DFT results

We ran r²SCAN on Mo-for-Ru substitution at the CSL interface of RuAl(110) and 3C-SiC(111) (Si-terminated) (solute substitution for Ru at a distance of 0.8 Å from the interface plane, one solute per 1.64 nm², 13:20 surface-cell coincidence, 16.1° rotation, strain on SiC 0.8% and -1.3%) (remark: not checked against measurements; an idealized interface, with no sites tried inside the SiC; the host has moments that may be an artifact) and found that its energy change on moving the solute from a substitutional site in bulk RuAl to the segregation site is -0.05 eV.
When Ta substituting for Ru at the coincidence interface of RuAl(110) with Ti-terminated TiN(111) (solute coverage 1 atom per 1.64 nm², 13:21 coincidence cell, 11.3° rotation, TiN strained 1.7% and -1.2%) is calculated with RPBE (remark: not checked against measurements; an idealized interface, with no sites tried inside the TiN), the minimum segregation energy over all sites, relative to a substitutional site in bulk RuAl (negative if bound) is 0.09 eV.
When W substituting for Al at the metastable form of the coincidence interface of RuAl(110) with O-terminated α-quartz SiO2(0001) (substituting on the most compressed Al site, one solute atom per 1.26 nm², matched at 10:6 surface cells, rotated by 0°, SiO2 strained by 1.1% and -1%) is calculated with r²SCAN (remark: not checked against measurements; an idealized interface, with no sites tried inside the SiO2; the partner has distorted; the clean interface may be only metastable; may not be fully relaxed; the host has moments that may be an artifact; the interface was relaxed in a higher electronic state), the energy change on moving the solute from a substitutional site in bulk RuAl to the segregation site is 1.09 eV.
When Cu_Al substitutional defect at the coincidence-site interface of RuAl(110) and Ta-terminated WC-structured TaN(0001) (solute coverage 1 atom per 1.51 nm², 6:10 coincidence cell, 24.7° rotation, TaN strained 1.6% and -0.5%) is calculated with RPBE (remark: not checked against measurements; an idealized interface, with no sites tried inside the TaN), the minimum segregation energy over all sites, relative to a substitutional site in bulk RuAl (negative if bound) is -0.47 eV.
When Ni in place of Ru at the Σ = 9 (221) symmetric tilt grain boundary (tilt axis [1-10]) in CsCl-type RuAl (Ru substitutional site, 2.9 Å off the boundary plane, 1 solute/0.80 nm²) is calculated with r²SCAN (remark: not checked against measurements), the energy change on moving the solute from a substitutional site in bulk RuAl to the segregation site is 0.04 eV.